DFT results

HSE predicts that Cr incorporated on the Ti sublattice in anatase O₂Ti (charge 0, spin 1, about C2v symmetry, nucleus: O with 1 Cr at 1.77 Å and 2 Ti at 2.04 Å, 1.77 Å from the atom with the most spin) has a ¹⁷O A-tensor eigenvalue of smallest magnitude of 4.89 MHz, a principal component of A(¹⁷O) with the second-largest magnitude of -6.66 MHz, a ¹⁷O principal hyperfine coupling constant (largest in magnitude) of 21.4 MHz and a core correction A1c to the ¹⁷O Fermi-contact hyperfine coupling of -7.70 MHz.

HSE gives Mg incorporated on the Al sublattice in theta-Al₂O₃ (charge 0, spin 1/2, on the Al site with 6 O at a mean 1.93 Å, about C1 symmetry, nucleus: O with 3 Al at 1.77 to 1.89 Å, 3.08 Å from the atom with the most spin) (remark: HSE06, which gave the structure, may spread the hole too far) a ¹⁷O A-tensor eigenvalue of smallest magnitude of 0.85 MHz, a principal component of A(¹⁷O) with the second-largest magnitude of 0.92 MHz, a ¹⁷O principal hyperfine coupling constant (largest in magnitude) of -10.2 MHz and a core correction A1c to the ¹⁷O Fermi-contact hyperfine coupling of 2.86 MHz.

HSE gives Pd incorporated on the Mg sublattice in MgO (charge -1, spin 1/2, about D4h symmetry, nucleus: O with 5 Mg at 1.92 to 2.08 Å and 1 Pd at 2.38 Å, 2.38 Å from the atom with the most spin, mean of 2 alike) a ¹⁷O A-tensor eigenvalue of smallest magnitude of 7.64 MHz, a principal component of A(¹⁷O) with the second-largest magnitude of 7.64 MHz, a ¹⁷O principal hyperfine coupling constant (largest in magnitude) of 7.76 MHz and a core correction A1c to the ¹⁷O Fermi-contact hyperfine coupling of -0.65 MHz.

HSE gives a complex of Y incorporated on the Ge sublattice and F incorporated on the O sublattice in quartz-type GeO₂ (charge -1, spin 1/2, about C1 symmetry, nucleus: O with 2 Ge at 1.74 to 1.79 Å, 1.79 Å from the atom with the most spin) (remark: this charge is never the stable one) a ¹⁷O A-tensor eigenvalue of smallest magnitude of -66.6 MHz, a principal component of A(¹⁷O) with the second-largest magnitude of -67.6 MHz, a ¹⁷O principal hyperfine coupling constant (largest in magnitude) of -140 MHz and a core correction A1c to the ¹⁷O Fermi-contact hyperfine coupling of 19.2 MHz.

HSE gives a complex of N incorporated on the O sublattice and Li incorporated on the Zn sublattice in OZn (charge -1, spin 1/2, about C3v symmetry, nucleus: O with 4 Zn at 1.96 to 2.02 Å, 3.07 Å from the atom with the most spin, mean of 3 alike) a ¹⁷O A-tensor eigenvalue of smallest magnitude of -7.95 MHz, a principal component of A(¹⁷O) with the second-largest magnitude of -8.05 MHz, a ¹⁷O principal hyperfine coupling constant (largest in magnitude) of -20.0 MHz and a core correction A1c to the ¹⁷O Fermi-contact hyperfine coupling of 3.05 MHz.

HSE predicts that La incorporated on the Hf sublattice in HfO₂ [Pca2₁, no. 29] (charge +2, spin 3/2, about C1 symmetry, nucleus: O with 3 Hf at 2.14 to 2.27 Å and 1 O at 2.29 Å, with the most spin) (remark: a lower, rearranged state exists; the ground state is unsure; the defect's images may have set the spin's place; the electron may be partly the host's own) has a ¹⁷O A-tensor eigenvalue of smallest magnitude of 10.8 MHz, a principal component of A(¹⁷O) with the second-largest magnitude of 12.9 MHz, a ¹⁷O principal hyperfine coupling constant (largest in magnitude) of -82.0 MHz and a core correction A1c to the ¹⁷O Fermi-contact hyperfine coupling of 27.5 MHz.

HSE gives an oxygen divacancy in zircon (O₄SiZr) (charge -3, spin 1/2, about C1 symmetry, nucleus: O with 1 Si at 1.62 Å and 2 Zr at 2.11 to 2.28 Å, 2.28 Å from the atom with the most spin) a ¹⁷O A-tensor eigenvalue of smallest magnitude of -0.99 MHz, a principal component of A(¹⁷O) with the second-largest magnitude of -1.41 MHz, a ¹⁷O principal hyperfine coupling constant (largest in magnitude) of -12.6 MHz and a core correction A1c to the ¹⁷O Fermi-contact hyperfine coupling of 2.43 MHz.

HSE gives Au incorporated on the Ti sublattice in antiferrodistortive O₃SrTi (charge 0, spin 1/2, about C1 symmetry, nucleus: O with 1 Ti at 1.97 Å, 1 Au at 1.99 Å and 3 Sr at 2.59 to 2.91 Å, 1.99 Å from the atom with the most spin) (remark: this charge is never the stable one; some of the distortion may be the host's own) a ¹⁷O A-tensor eigenvalue of smallest magnitude of -8.30 MHz, a principal component of A(¹⁷O) with the second-largest magnitude of -8.32 MHz, a ¹⁷O principal hyperfine coupling constant (largest in magnitude) of -21.3 MHz and a core correction A1c to the ¹⁷O Fermi-contact hyperfine coupling of 3.04 MHz.